GaTe, 2D sheet, uniaxial strain of +2% in the sheet plane, transverse to the shortest primitive vector by HSE06 -> ionisation energy 5.70 eV